r2SCAN meta-GGA gives Sc₅As₄Te [P6₃/mmc] a H₂ uptake by weight in the first reaction step of 0.15 %.